Simulation summary

According to HSE06 ΔSCF on r2SCAN+rVV10 geometries, a C atom (in a molecule with no bond to the surface; bonded to 2 H, C and Si) of intact adsorbed (3-aminopropyl)triethoxysilane on SiO<sub>2</sub> (amorphous, 4.1 surface OH per nm²) (surface concentration Γ = 0.69 nm⁻²) (remark: its lab check passed, but had no case like this; one small patch, and a learned potential made the glass; the surface is metastable, as it has a lower form) has a core-level C 1s binding energy (from the vacuum level of the adsorbate-free surface, calibrated to one measured line) of 290.12 eV.

According to harmonic transition-state theory on rev-vdW-DF2, dissociation of adsorbed SiCH3 into adsorbed CH3 and an adsorbed Si atom on Si-terminated NiSi2(111) (remark: this method missed its lab check on barriers) has a log10 of the forward rate constant in s⁻¹ (200 °C) of 2.5, a log10 of the forward rate constant in s⁻¹ (300 °C) of 4.3, a log10 of the forward rate constant in s⁻¹ (400 °C) of 5.5 and a log10 of the backward rate constant in s⁻¹ (300 °C, per site at unit coverages) of 0.4.

According to transition-state theory on optB88-vdW//r2SCAN+rVV10, the reaction O-H* + Hf(NMe2)4 → O-Hf(NMe2)3* + HNMe2 (Hf(NMe2)4 = tetrakis(dimethylamido)hafnium) at a full inhibitor layer of (dimethylamino)trimethylsilane (bound by SiMe3(NMe2) + H* → SiC3H9* + C2H7N; 2.5 per nm²) on a-HfO<sub>2</sub> with an OH site density of 6.7 sites/nm² (cell footprint 1.19 nm², gas pressure set to 10 Pa) (remark: not checked against measurements; a surface atom is drawn up, over an unknown barrier; one patch of a glass that a learned potential made; the top may be a constrained point on the way into the layer; with estimated vibrations) has a log10 of the reverse rate constant in s⁻¹ (250 °C) of 5.5.

According to r2SCAN + T-matrix and Boltzmann transport, the Ni<sub>Al</sub> defect in alpha-Al<sub>2</sub>O<sub>3</sub> (isotropic average, defect density 1e20 cm-3, -1 charge state, 2 unpaired spins, electron-phonon scattering not included) (remark: this method missed its lab check on dopants that give free carriers; the defect's scattering is probably a little low; leaves out scattering by the defect's spin or reorientation) has a lattice thermal conductivity at 300 K (free paths limited by boundaries to 20 nm) of 11.8 W/(m K), a lattice thermal conductivity at 300 K (free paths limited by boundaries to 100 nm) of 19.1 W/(m K) and a lattice thermal conductivity at 300 K (free paths limited by boundaries to 1000 nm) of 28.2 W/(m K).

At the r2SCAN+rVV10 level, a surface In atom (bonded to 5 O, and to Cl of the adsorbate; 1.2 Å below the adsorbate-free surface's top heavy atom) beside intact adsorbed TaCl5 on InGaZnO<sub>4</sub> (amorphous, 6.9 surface OH per nm²) (surface concentration Γ = 0.86 nm⁻²) (remark: one small patch, and a learned potential made the glass; the surface is metastable, as it has a lower form; at best metastable, as a reacted form is lower; a bond of the surface opens) shows a shortest bond length In-O of 2.04 Å, a longest bond length In-O of 2.26 Å and a bond length In-Cl (to the adsorbate) of 2.59 Å.

At the r²SCAN level, fluorine substituting for oxygen in amorphous indium zinc oxide with In:Zn = 5:1 (charge -1, as a fluoride ion, with two electrons trapped near it, with F bonded to In at 2.25 Å, In at 2.27 Å, In at 2.28 Å, In at 2.28 Å) (remark: a learned potential made the glass; the ion has left its site, so it's more like an interstitial near a neutral vacancy; in a larger cell the conduction band may take its electrons) shows a highest harmonic wavenumber of the defect's atoms, with the host held of 409 cm-1 and a Bader charge of that F of -0.81 e.

According to PBEsol + defect scattering theory, the Si<sub>Co</sub> defect in CoSi<sub>2</sub> [Fm-3m] (remark: not checked against measurements) has a residual resistivity in the dilute limit of 7.26 μΩ cm per at.%.

At the r²SCAN level, O interstitial in an amorphous In-Ga mixed oxide (In:Ga = 2:1 by moles of metal) (at a site where it rests at charge 0 as a peroxide ion, with O bonded to Ga at 2.03 Å, In at 2.17 Å, In at 2.58 Å, and O bonded to Ga at 2.13 Å, In at 2.23 Å) (remark: a learned potential made the glass; not checked against measurements, and a related check on crystals missed; one site in one model) shows a transition level above valence band (0/-2) of 1.07 eV.

According to rev-vdW-DF2, RhCl(PF3)* on the Si-terminated RhSi(011) surface (MnP structure type, axes b < a < c) has a net Bader charge on the adsorbate of -0.77 e, a work function change on adsorption (one adsorbate per 1.58 nm²) of 0.38 eV and a highest harmonic wavenumber of the adsorbate of 821 cm-1.

At the optB88-vdW//rev-vdW-DF2 level, the elementary step NH<sub>2</sub>* + O* → NH* + OH* on Ni/Si-terminated NiSi(111) (remark: not checked against measurements) shows a reaction energy (each species adsorbed separately) of 0.33 eV.

At the optB88-vdW//rev-vdW-DF2 level, NO overlayer on Mo(110) (1.12 nm² surface supercell) (remark: at best metastable in rev-vdW-DF2; lies above a mixture of thinner and denser layers in rev-vdW-DF2) shows a mean adsorption energy per adsorbate (negative if bound) (15.2 per nm²) of -2.42 eV.

At the r2SCAN+rVV10 level, a full inhibitor layer of bis(dimethylamino)dimethylsilane (bound by SiMe2(NMe2)2 + H* → SiC4H12N* + C2H7N) on hydroxylated monoclinic ZrO2(-111), with 4.5 bridging OH per nm² (1.33 nm² cell, 2.3 molecules per nm²) shows a mean length of the Si-O bonds to the surface of 1.61 Å, a mean length of the N-Zr bonds to the surface of 2.64 Å, a mean Bader charge of a molecule's largest adsorbed fragment of 0.86 e and a change in the cell's dipole moment from the uninhibited surface (positive if its positive end points outward) of 0.42 e Å.

At the r2SCAN+rVV10 level, a surface Co atom (bonded to 9 Co, and to Cl of the adsorbate; 0.1 Å above the adsorbate-free surface's top heavy atom; one of 3 alike) beside reacted AlMe2Cl (split into CH3Al (on Co), CH3 (on Co) and Cl (on Co)) on bare Co(0001) (coverage 1.19 per nm²) (remark: other products may be lower) shows a shortest bond length Co-Co of 2.42 Å, a longest bond length Co-Co of 2.52 Å and a bond length Co-Cl (to the adsorbate) of 2.34 Å.

According to r2SCAN+rVV10, polar orthorhombic (Pca21) ZrO2 with Gd on 6.25% of the cation sites, Si on 3.12% of the cation sites and compensating vacancies on 1.56% of the O sites (stress-free, one quasi-random Zr29Gd2SiO63 cell, uniform polarization reversal with oxygen crossing the cation planes, through Pbcm) (remark: this method missed its lab check; real films switch at far lower fields) has an intrinsic coercive field from the path's steepest slope (forward) of 15.6 MV/cm and an intrinsic coercive field from the path's steepest slope (backward) of 17.4 MV/cm.

According to optB88-vdW//r2SCAN+rVV10, the reaction Ru(dmpd)2 → C14H21Ru* + H* (by C-H scission; Ru(dmpd)2 = bis(2,4-dimethylpentadienyl)ruthenium) on bare C54-TiSi2(001) (1.57 nm² cell) (remark: r2SCAN+rVV10 missed its lab check on barriers; a higher saddle may lie on the way; crowded by its periodic images; includes a rearrangement of the surface; other bonds change too; the adsorbed molecule has a nearly broken bond; the slab has a lower form) has an activation barrier (from the adsorbed state) of 1.31 eV.

At the PBEsol level, O_i in a supercell of amorphous HfO<sub>2</sub> between TiN(001) electrode slabs (d = 1.7 Å from the electrode's outermost plane, interface 1, 8.6×10¹³ cm^-2) (remark: one site in one model; the defect moves or rebonds away from this site; includes a wider rearrangement of the stack; not checked against measurements) shows a formation energy at the electrode's Fermi level (against O2 molecules) of -3.76 eV.

According to RPBE//rev-vdW-DF2, the reaction Ir(chd)* + O* → Ir(cyclo[CH2CHCHCHCHCH])* + OH* on Ir(211) (chd: 1,3-cyclohexadiene) has an activation barrier from the separately adsorbed reactants of 1.24 eV.

At the r2SCAN-D4//ωB97X-D3(BJ) level, the gas-phase dissociative ionization e⁻ + StBu → tBu⁺ + S + 2 e⁻ (parent molecule: tert-butanethiyl radical) (remark: not checked against measurements) shows a thermochemical threshold energy at 0 K of 9.59 eV.

At the PBEsol + transition-state theory with r2SCAN vibrations level, ScSi [Cmcm] (0.2 at% Sc above stoichiometry) (remark: the same calculation in r2SCAN missed its lab check on diffusion in compounds; a lower path may exist) shows a Arrhenius activation energy at 300 °C of the net-transport (not tracer) diffusivity of whole formula units (along a) of 4.54 eV, a log10 of the net-transport (not tracer) diffusivity of whole formula units in cm²/s at 100 °C (along a) of -62.1, a log10 of the net-transport (not tracer) diffusivity of whole formula units in cm²/s at 300 °C (along a) of -40.8 and a log10 of the net-transport (not tracer) diffusivity of whole formula units in cm²/s at 400 °C (along a) of -34.9.

At the r²SCAN level, polar orthorhombic (Pca2_1) Hf<sub>0.5</sub>Zr<sub>0.5</sub>O<sub>2</sub>, Sn on 6.25% of cation sites, uncompensated O vacancies on 1.56% of O sites (zero stress, single Hf<sub>15</sub>Zr<sub>15</sub>Sn<sub>2</sub>O<sub>63</sub> SQS, homogeneous polarization switching via the tetragonal phase) (remark: not checked against measurements) shows a switching barrier of 55.4 meV per formula unit, an energy of the reversed state relative to the start, with the dopants left in place of 29.0 meV per formula unit and a spontaneous polarization (half the charge switched along c) of 45.8 μC/cm².

According to r2SCAN+rVV10, single Ti atom on a freestanding 1L graphene sheet with no defects (as-landed position, N<sub>sheet</sub> = 72 with PBC) has a work function (on the atom's side) of 3.64 eV.

At the r2SCAN+rVV10 level, an unsupported (011) nanosheet comprising 8 cationic layers of orthorhombic Pca21-Hf<sub>0.5</sub>Zr<sub>0.5</sub>O<sub>2</sub> (polar axis c, Hf and Zr in alternate planes, with 2 × (F⁻ added on the positive face and O replaced by F on the negative face) per 37 Å² cell, faces named by its polarization as cut) (remark: not checked against measurements; the film left that phase as it relaxed, and what it became depends on the search) shows a mean cation Bader charge in cation layer 1 (counted from the polarization's positive face) of 2.64 e, a mean cation Bader charge in cation layer 2 (counted from the polarization's positive face) of 2.67 e, a mean cation Bader charge in cation layer 3 (counted from the polarization's positive face) of 2.66 e, a mean cation Bader charge in cation layer 4 (counted from the polarization's positive face) of 2.67 e, a mean cation Bader charge in cation layer 5 (counted from the polarization's positive face) of 2.67 e and a mean cation Bader charge in cation layer 6 (counted from the polarization's positive face) of 2.66 e.

According to r2SCAN on HSE06 geometries, a N<sub>Si</sub>-C<sub>Si</sub> pair in Si (charge 0, spin 1/2, about C3v symmetry, nucleus: N with 3 Si at 1.83 Å, part of the defect, 3.56 Å from the atom with the most spin) (remark: sensitive to the k-mesh) has a quadrupole coupling eQVzz/h of ¹⁴N of -3.23 MHz and a net spin on the atom (in its Voronoi cell) of 0.008 electrons.

At the ωB97X-D3(BJ) level, the gas-phase reaction Si(CH3)3(N(CH3)2) + cyclo[NHSiH2NHSiH2] → Si(CH3)3(cyclo[NSiH2NHSiH2]) + HN(CH3)2 (second reactant: a molecular model of a silazane ring of two Si; surface modeled: silicon nitride) shows a Si-N distance (new bond in the first product) of 1.73 Å, a Si-N Mayer bond order (new bond in the first product) of 1.06, a Hirshfeld charge on the Si at the reaction site in the first product of 0.43 e, a H-N distance (new bond in the second product) of 1.01 Å and a H-N Mayer bond order (new bond in the second product) of 0.98.